Simulation summary

* GeH2ClI (space group Pna2_1), at 4 GPa: rVV10 calculated minimum direct band gap 2.674 eV
* Ta3PdSi3 (space group C2/m): PBEsol (remark: doubtful: the average over energy may be far from the value at the Fermi level itself, and can even change the other way) density of states N(E) averaged over approximately EF ± 0.4 eV 0.409 states/eV per atom
* scheelite-type VYO4, +2.4% biaxial strain in the (100) plane, other dimensions held: PBEsol hole eff. mass (directional harmonic avg.) 2.251 mₑ, mean in-plane stress σ∥ (positive = tensile) 7.213 GPa
* Bi2BaS6 (space group P-31m): r²SCAN electron effective mass 0.65 mₑ
* 2H-NiSrO3: LDA (remark: doubtful) mean clamped-ion dielectric constant 6.486, polarization-averaged long-wavelength refractive index 2.547
* HfSnS3Se (space group Cm), -2.4% uniaxial strain along [010], other dimensions held: rev-vdW-DF2 density of states N(E) averaged over approximately EF ± 0.2 eV 0.154 states/eV per atom, total energy per atom referenced to zero strain 4.870 meV/atom, σ_uniaxial (tensile > 0) -2.853 GPa
* GeSe (space group I4/mmm): r²SCAN (remark: doubtful) refractive index at a wavelength of 589 nm 5.957; vs observed: GeSe (Pnma): refractive index = 4.25 (at 589 nm)
* Zr3SnBa2O9 (space group P4/mmm): MACE-MPA-0 (machine-learned potential) C44 27.84 GPa, VRH Poisson's ratio 0.341, longitudinal sound velocity vl (polycrystalline) 6.237 km s⁻¹, vt (polycrystal) 3.062 km s⁻¹, θD^el 413.4 K
* Ge2ZrF8 (space group C2/m), +1% uniaxial strain along [010]: rev-vdW-DF2 (remark: doubtful) electron effective mass 1.37 mₑ
* CuSrBaP2 (space group Cmc2_1): PBEsol+D3(BJ) (remark: doubtful: it includes the strain energy of another functional's geometry) formation energy from the elements -0.76 eV/atom
* AlInO3 (space group R3c), -1.5% biaxial strain in the (0001) plane, other dimensions held: DD-r2SCANH calculated minimum direct band gap 5.594 eV
* Ni2Pt3Fe2 (space group Cm): PBEsol mean atomic volume 12.9 A^3/atom
* GeF4 (space group I-43m): HSE06+D3 (remark: doubtful: two programs disagree under rev-vdW-DF2) length of lattice vector a 5.476 angstrom, mean NN distance 1.690 angstrom, shortest Ge nearest-neighbour distance 1.690 angstrom, d_max from Ge to its first coordination shell 1.690 angstrom; vs observed: a = 5.485 Å (cubic, 213 K)
* MnSrAs (space group P4/nmm), at 4.5 GPa: r²SCAN (remark: doubtful: the cell isn't fully relaxed) density of states N(E) averaged over approximately EF ± 0.2 eV 0.757 states/eV per atom, spin polarisation in the vicinity of the Fermi level 20.84 %, largest local magnetic moment (spin contribution) 3.178 Bohr magnetons
* MnCr3Se8 (space group R-3m), -1.5% biaxial strain in the (0001) plane: HSE06 largest local magnetic moment (spin contribution) 3.595 Bohr magnetons
* SnMg4Se5 (space group R-3m): MACE-MPA-0 (machine-learned potential) (remark: without LO-TO splitting) highest-frequency Γ mode without LO–TO splitting 310 cm-1